InBN2 in P-4m2, #115, under biaxial strain of +1.5% in the (110) plane, other dimensions fixed by HSE => theoretical bandgap 1.78 eV
K2BaMo2O8 in R-3m, -2% uniaxial strain along [1-100] by GGA-PBEsol => theoretical bandgap 4.42 eV
Nb2S5 in Fdd2, #43 by HSE => theoretical bandgap 1.41 eV
RbKSe in P42/mmc by HSE => theoretical bandgap 2.69 eV
AgIn2PSe2 in I-4m2, #119, under biaxial strain of +1% in the (001) plane, other dimensions fixed by CAM-B3LYP => theoretical bandgap 3.36 eV
ScTiAuGa in P4mm by HSE12 => theoretical bandgap 0.00 eV
Ni2Pt2Al in C2/m, #12 by optB88-vdW => theoretical bandgap 0.00 eV
BeCu2Cl4 in I-42m, #121, at a pressure of 16 GPa by HSE => theoretical bandgap 4.60 eV
GaH3 (gallane) in Immm, #71 by rev-vdW-DF2 => theoretical bandgap 0.00 eV
FeNi4 in Immm, +3% biaxial strain in the (100) plane, other dimensions held by HSE => theoretical bandgap 0.00 eV
NBrCl in P-1, #2, under biaxial strain of +0.8% in the (100) plane by ωB97X => theoretical bandgap 8.18 eV
Nb3Mo in Immm, #71 by HSE => theoretical bandgap 0.00 eV